rhombohedral Al$_{2}$NiO$_{4}$ [R$\bar{3}$m]; r2SCAN+U+rVV10; elastic shear modulus 32 GPa; modulus of elasticity 85 GPa
KF [Fm-3m]; r2SCAN0; formation energy per atom -2.96 eV atom⁻¹; vs experiment: formation enthalpy = -568.6 kJ/mol (298 K)